DFT results

At the evGW@r2SCAN level, AlN [F-43m] (+2.25% shear strain between [110] and [001]) shows a computed band gap of 5.5 eV. Measurements on unstrained AlN (zinc blende, F-43m) find a band gap of 5.34 eV (indirect).
According to HSE06, La₂Co₄Ge₃As [#38] has a computed band gap of 0.0 eV.
At the HSE06 level, In5N2P2As [R3m] (+0.8% biaxial strain in the (0001) plane) shows a density of states within about 0.2 eV of the Fermi level of 0.057 states/eV per atom, an energy relative to the unstrained cell of 1.264 meV/atom and a mean in-plane stress, positive in tension of 1.158 GPa.
At the PET-OMAD-S (machine-learned potential) level, MoSe₃ [#14] (remark: without LO-TO splitting) shows a highest zone-center phonon of 278 cm-1.
At the r²SCAN level, ZrGeO4 [Cmmm] (-2.25% biaxial strain in the (010) plane, other dimensions held) shows an energy relative to the unstrained cell of 27.05 meV/atom and a mean in-plane stress, positive in tension of -17.69 GPa.
At the GGA-PBEsol level, MgZnGeSe₄ [#82] shows a hole mass (harmonic mean over directions) of 0.327 m_e, a shear modulus (Hill average) of 20.30 GPa, a Young's modulus (Hill average) of 51.57 GPa, an elastic constant C11 of 54.38 GPa, an elastic constant C12 of 29.91 GPa and an elastic constant C13 of 29.13 GPa.
At the HSE06 level, HfZr₂C₃ [#156] (+0.8% biaxial strain parallel to (0001)) shows a volume of 16 Å³/atom.
According to GGA-PBEsol, Zr₆CN₅ [#155] has a lowest optical phonon at the zone centre (negative if imaginary) of 85.05 cm⁻¹, a resistivity from phonons at 300 K (in the basal plane) of 84.34 μΩ cm, a resistivity from phonons at 300 K (along c) of 54.84 μΩ cm, an electron-phonon coupling constant λ of 0.952 and an electrons' mean free path at 300 K of 1.711 nm.
At the HSE06 level, GaAlSb2 [P3m1] shows a volume of 29 Å³/atom.
At the M06-SX level, KRbAl2O4 [I-4] shows a computed band gap of 6.1 eV.
At the GGA-PBEsol level, GaAl2P3 [Imm2] (-1% uniaxial strain along [100]) shows a lowest optical phonon at the zone centre (negative if imaginary) of 111.9 cm⁻¹, a mean electronic relative permittivity of 9.023, a mean lattice thermal conductivity at 300 K of 39.22 W/(m K), a mean lattice thermal conductivity at 300 K with a single isotope of each element of 40.09 W/(m K) and a long-wavelength refractive index (mean over directions) of 3.004.
According to PET-OMat-S+D3(BJ) (machine-learned potential), Sr₂SnI₆ [#12] (+3% biaxial strain parallel to (001)) has a volume of 45 Å³/atom.
At the HISS level, Nb₂RuAg [#123] (at the lattice parameters of Nb₂RuNi) shows a computed band gap of 0.0 eV.
At the r²SCAN level, Cs2InP [Amm2] shows an electron effective mass of 0.84 m_e.
According to SevenNet-0 (machine-learned potential), Ba4As2HBr [R-3m] (+3% biaxial strain in the (0001) plane) has a lowest optical phonon at the zone centre (negative if imaginary) of 33.41 cm⁻¹.
According to GGA-PBEsol, TiPdAl [#194] has a density of states within about 0.2 eV of the Fermi level of 0.714 states/eV per atom.
At the r2SCAN+rVV10 level, ordered TaAs₀.₅P₀.₅ [#8] shows a formation energy of -0.8 eV/atom.
According to mBJ, NaAu3ZrSe4 [P-43m] has an electron effective mass of 0.18 m_e.
According to GGA-PBEsol, Y6ZnAg [I4/mmm] has a formation energy of -0.1 eV/atom.
According to HSE06, Ge₃S₂Se₂Te₂ [#156] (at the lattice parameters of Hf₃S₂Se₂Te₂) has a density of states within about 0.2 eV of the Fermi level of 0.307 states/eV per atom.
At the SOGGA11 level, Rh₂GeSb [#26] shows a formation energy of -0.6 eV/atom.
At the r²SCAN level, Nb₆RhGa [#200] shows a density of states within about 0.2 eV of the Fermi level of 1.104 states/eV per atom.
At the r²SCAN level, Ti₂Al₃ [#83] shows a lattice constant a of 6.291 Å, a lattice constant c of 4.017 Å, a density of 3.691 g/cm³ and a mean distance to the nearest neighbour of 2.709 Å.
According to M06-SX, LaScP [I4/mmm] has a computed band gap of 0.0 eV.
At the LDA level, MgYScAl [#216] shows a density of states within about 0.2 eV of the Fermi level of 0.625 states/eV per atom, a mean Fermi velocity of 3.110 10⁵ m/s, a shear modulus (Hill average) of 41.30 GPa, a Young's modulus (Hill average) of 102.6 GPa, an elastic constant C11 of 90.76 GPa and an elastic constant C12 of 54.27 GPa.
According to PET-OMat-S (machine-learned potential), Nb₅VMo₂ [#5] (remark: without LO-TO splitting) has a highest zone-center phonon of 240 cm-1.
According to r²SCAN, RhAsSe [#198] (at 10 GPa) (remark: without LO-TO splitting) has a highest zone-center phonon of 303 cm-1.
According to GGA-PBEsol, ordered Sr₀.₅Ca₀.₅Sb₂ [#2] (+1% biaxial strain parallel to (001)) has an energy relative to the unstrained cell of 1.449 meV/atom and a mean in-plane stress, positive in tension of 0.828 GPa.
According to r²SCAN, Zr₂MoSi₆ [#21] has a formation energy of -0.5 eV/atom.
According to GGA-PBEsol, Hf₂TaCN [#160] (at the lattice parameters of Hf₂ZrCN) has a resistivity times mean free path, ρλ (along c) of 18.66 10⁻¹⁶ Ω m².
At the PET-OMat-S (machine-learned potential) level, Mg₈In [#139] shows a lowest optical phonon at the zone centre (negative if imaginary) of 95.62 cm⁻¹.
At the HSE06 level, KTaAs₂ [#122] shows a lattice constant a of 7.121 Å, a lattice constant c of 10.77 Å, a density of 4.499 g/cm³ and a mean distance to the nearest neighbour of 2.682 Å.